Calculated properties

Q: What does PBEsol ΔSCF on r²SCAN+rVV10 geometries give for a Cl atom (bonded to Zr; one of 4 alike) of intact adsorbed ZrCl4 on amorphous SiO2 with 4.1 F per nm² (coverage 0.69 per nm²) (remark: its lab check passed, but had no case like this; one small patch, and a learned potential made the glass; the surface is metastable, as it has a lower form)?
A: The core-level Cl 2p3/2 binding energy (from the vacuum level of the adsorbate-free surface, calibrated to one measured line) is 205.21 eV.

Q: What does HSE06 ΔSCF on r²SCAN+rVV10 geometries give for a Cl atom (in Cl3Hf; bonded to Hf; one of 3 alike) of reacted HfCl4 (split into Cl3HHfO (with OH from the slab, on O) and Cl (on Ge)) on Ge(100)-(2×1), with one OH and one H on each dimer, and every OH on the same side of the row (coverage 0.78 per nm²) (remark: its lab check passed, but had no case like this; other products may be lower)?
A: The core-level Cl 2p3/2 binding energy (from the vacuum level of the adsorbate-free surface, calibrated to one measured line) is 203.69 eV.

Task: estimate the PBEsol ΔSCF on r²SCAN+rVV10 geometries result for a Cl atom (bonded to 2 Ga of the surface) of reacted SiMe3Cl (split into C3H9Si (on F) and Cl (on Ga)) on fluorinated β-Ga2O3(010), with 2.9 terminal F and 8.7 bridging F per nm² (coverage 0.73 per nm²) (remark: its lab check passed, but had no case like this; the surface is metastable, as it has a lower form; other products may be lower).
Answer: core-level Cl 2p3/2 binding energy (from the vacuum level of the adsorbate-free surface, calibrated to one measured line) 206.56 eV

Task: estimate the r²SCAN ΔSCF on r²SCAN+rVV10 geometries result for a Cl atom (bonded to 4 Ta of the surface) of reacted TaCl5 (split into Cl3Ta (on Ta) and 2 × Cl (on Ta)) on clean Ta(110) (surface coverage 0.81 nm⁻²) (remark: its lab check passed, but had no case like this; other products may be lower).
Answer: core-level Cl 2p3/2 binding energy (from the Fermi level, calibrated to one measured line) 199.88 eV

Q: What does PBEsol ΔSCF on r²SCAN+rVV10 geometries give for a Cl atom (in Cl2Si; bonded to Si, and to Ti of the surface; one of 2 alike) of the adsorbed product of the step SiCl3* → SiCl2* + Cl* (earlier: Si2Cl6 dissociates at its bond to SiCl3; SiCl3 = trichlorosilyl) on pristine TiN (100) facet (surface coverage 0.86 nm⁻²) (remark: its lab check passed, but had no case like this; the program warned about the relaxation's electronic state; the product may have lower forms)?
A: The core-level Cl 2p3/2 binding energy (from the Fermi level, calibrated to one measured line) is 199.73 eV.

Task: estimate the HSE06 ΔSCF on r²SCAN+rVV10 geometries result for a Cl atom (in Cl2HOTi; bonded to Ti; one of 2 alike) of the adsorbed product of the step O-TiCl3* + H2O → O-TiCl2(OH)* + HCl (earlier: TiCl4 binds at O-H and loses Cl as HCl) on amorphous InGaZnO4 with 6.9 OH groups/nm² (surface coverage 0.86 nm⁻²) (remark: its lab check passed, but had no case like this; one small patch, and a learned potential made the glass; the surface is metastable, as it has a lower form; the product may have lower forms).
Answer: core-level Cl 2p3/2 binding energy (from the vacuum level of the adsorbate-free surface, calibrated to one measured line) 203.55 eV

Q: What does RPBE ΔSCF on r²SCAN+rVV10 geometries give for a Cl atom (in Cl4Mo; bonded to Mo, and to 2 Ti of the surface) of the adsorbed product of the step MoCl5 → MoCl4* + Cl* on clean Ti(0001) (surface coverage 0.84 nm⁻²) (remark: its lab check passed, but had no case like this; the product may have lower forms)?
A: The core-level Cl 2p3/2 binding energy (from the Fermi level, calibrated to one measured line) is 199.72 eV.

Q: What does r²SCAN ΔSCF on r²SCAN+rVV10 geometries give for a Cl atom (bonded to Si of the surface) of reacted NbCl5 (split into Cl3Nb (on Ni and Si), Cl (on Si) and Cl (on Ni and Si)) on pristine NiSi(010) in the Pnma setting with b as the smallest lattice parameter (surface coverage 0.89 nm⁻²) (remark: its lab check passed, but had no case like this; the thin slab distorts; the surface is metastable, as it has a lower form; other products may be lower)?
A: The core-level Cl 2p3/2 binding energy (from the Fermi level, calibrated to one measured line) is 198.32 eV.

Task: estimate the r²SCAN ΔSCF on r²SCAN+rVV10 geometries result for a Cl atom (bonded to Mo) of intact adsorbed MoOCl4 on adsorbate-free (111) surface of CoSi2 with Si/Co/Si as its top three atomic layers (surface coverage 0.91 nm⁻²) (remark: its lab check passed, but had no case like this; partly dissociated, with a bond stretched by over 18%; at best metastable, as a reacted form is lower; a charge-transfer final state, so the main line may lie higher).
Answer: core-level Cl 2p3/2 binding energy (from the Fermi level, calibrated to one measured line) 197.56 eV

Q: What does PBEsol ΔSCF on r²SCAN+rVV10 geometries give for a Cl atom (in Cl3MoO; bonded to Mo, and to Rh of the surface; one of 2 alike) of the adsorbed product of the step MoOCl4 → MoOCl3* + Cl* on clean Rh(111) (surface coverage 1.01 nm⁻²) (remark: its lab check passed, but had no case like this; the product may have lower forms)?
A: The core-level Cl 2p3/2 binding energy (from the Fermi level, calibrated to one measured line) is 198.52 eV.

Q: What does r²SCAN ΔSCF on r²SCAN+rVV10 geometries give for a Cl atom (in Cl2HHfO; bonded to Hf; accepting an H bond from O; one of 2 alike) of the adsorbed product of the step O-HfCl3* + H2O → O-HfCl2(OH)* + HCl (earlier: HfCl4 binds at O-H and loses Cl as HCl) on monoclinic ZrO2(001) hydroxylated to 7.5 bridged OH groups/nm² (surface coverage 0.93 nm⁻²) (remark: its lab check passed, but had no case like this; the product may have lower forms)?
A: The core-level Cl 2p3/2 binding energy (from the vacuum level of the adsorbate-free surface, calibrated to one measured line) is 203.26 eV.

Q: What does r²SCAN ΔSCF on r²SCAN+rVV10 geometries give for a Cl atom (in Cl3Si; bonded to Si, and to Al of the surface; Cl-Si 2.14 Å, Cl-surface Al 2.42 Å) of the adsorbed product of the step Si2Cl6 → SiCl3* + SiCl3* (SiCl3 = trichlorosilyl) on pristine AlN (10-10) facet (surface coverage 1.08 nm⁻²) (remark: its lab check passed, but had no case like this; the product may have lower forms)?
A: The core-level Cl 2p3/2 binding energy (from the vacuum level of the adsorbate-free surface, calibrated to one measured line) is 205.78 eV.

Task: estimate the HSE06 ΔSCF on r²SCAN+rVV10 geometries result for a Cl atom (bonded to Zn of the surface) of the adsorbed product of the step O-SnCl3* + H2O → O-SnCl2(OH)* + HCl (earlier: SnCl4 binds at O-H and loses Cl as HCl) on hydroxyl-covered wurtzite-type ZnO(0001) bearing 5.6 bridge-bonded OH groups per square nanometer (surface coverage 0.92 nm⁻²) (remark: its lab check passed, but had no case like this; the slab has an unscreened polarization field; the slab's own field lowers the top's lines by roughly 0.2 eV against the substrate's; the product may have lower forms).
Answer: core-level Cl 2p3/2 binding energy (from the vacuum level of the adsorbate-free surface, calibrated to one measured line) 201.42 eV

Q: What does PBEsol ΔSCF on r²SCAN+rVV10 geometries give for a Cl atom (bonded to Mo, and to Ti of the surface) of intact adsorbed MoO2Cl2 on hydroxylated anatase TiO2(001) slab with 4.7 terminally bound OH per nm² of surface (surface coverage 0.78 nm⁻²) (remark: its lab check passed, but had no case like this; the real surface's full reconstruction is left out)?
A: The core-level Cl 2p3/2 binding energy (from the vacuum level of the adsorbate-free surface, calibrated to one measured line) is 204.60 eV.